Ag2CdGeS4 (Pna21): theory against experiment

### Band gap
| source | value | notes |
|---|---|---|
| an optimally tuned hybrid with spin-orbit coupling | 2.41 eV | calculated |
| DD-r²SCANH with spin-orbit coupling | 2.32 eV | calculated |
| r²SCANh | 2.00 eV | calculated |
| r²SCAN+rVV10 | 1.31 eV | calculated |
| r2SCAN | 1.32 eV | calculated |
| HSE06 | 2.01 eV | calculated |
| experiment | 2.32 eV | orthorhombic, Pna2_1 |

### Density
| source | value | notes |
|---|---|---|
| HSE06 | 4.71 g/cm³ | calculated |
| r²SCAN+rVV10 | 4.84 g/cm³ | calculated |
| r²SCANh | 4.77 g/cm³ | calculated |
| r2SCAN | 4.76 g/cm³ | calculated |
| experiment | 4.827 g/cm³ | orthorhombic, Pna2_1, X-ray density |